Simulation summary

TASK on r²SCAN geometries run on P63mc 4H-SiC with 6.25% Be occupancy of the C sublattice (3.0×10²¹ cm⁻³), dopants: neutral and periodic, site: quasi-cubic, neighbors: 4 Si, lattice: undoped r2SCAN, site symmetry: 3m, SOC: off (remark: not checked against measurements; another form is close in energy, and other methods may prefer it; the valence band edge is ill-defined) finished: calculated mean energy of the third-lowest majority-spin in-gap impurity band relative to the VBM = 1.49 eV, calculated bottom of the third-lowest majority-spin impurity band in the gap (above the valence band edge) = 0.83 eV, calculated top of the third-lowest majority-spin impurity band in the gap (above the valence band edge) = 2.26 eV, third-lowest in-gap impurity band occupancy, majority channel = 33 %, share on Be of the third-lowest majority-spin impurity band in the gap = 29 %, share on Be's neighbors of the third-lowest majority-spin impurity band in the gap = 36 %